Within PBEsol on r2SCAN geometries, substitutional Be on the Ru site in amorphous Ru$_{37}$Ta$_{37}$N$_{26}$ (mean over sites) (remark: not checked against measurements; a learned potential made the glass; only 1 site gave a value; sites were chosen for an easy hop of the host's atom) is found to have a binding energy to a neighboring Ru vacancy (positive = attractive) of 0.51 eV and a difference in vacancy-mediated diffusion activation energy from Ru self-diffusion, taken as barrier difference less vacancy binding energy of -1.27 eV.

Within r²SCAN, substitutional Ge on the Ru site in amorphous Ru$_{50}$Ti$_{50}$ (mean over sites) (remark: not checked against measurements; a learned potential made the glass; sites were chosen for an easy hop of the host's atom) is found to have a binding energy to a neighboring Ru vacancy (positive = attractive) of 0.06 eV and a vacancy exchange barrier with a neighboring Ru vacancy of 0.51 eV.

Y on Ru's site in amorphous Ru50Zr50 (mean over sites) was studied in PBEsol on r2SCAN geometries (remark: not checked against measurements; a learned potential made the glass; some hops differ from the host atom's; only 2 sites gave a value; sites were chosen for an easy hop of the host's atom), where its binding energy to a neighboring Ru vacancy (positive = attractive) equals -0.02 eV.

Within r²SCAN, substitutional Mg on the Ru site in amorphous Ru$_{70}$Ta$_{30}$ (mean over sites) (remark: not checked against measurements; a learned potential made the glass; only 1 site gave a value; sites were chosen for an easy hop of the host's atom) is found to have a binding energy to a neighboring Ru vacancy (positive = attractive) of 0.28 eV and a vacancy exchange barrier with a neighboring Ru vacancy of 0.11 eV.

substitutional Zn on the Ru site in amorphous Ru$_{50}$Zr$_{50}$ (mean over sites) was studied in PBEsol on r2SCAN geometries (remark: not checked against measurements; a learned potential made the glass; some hops differ from the host atom's; sites were chosen for an easy hop of the host's atom), where its binding energy to a neighboring Ru vacancy (positive = attractive) equals -0.13 eV.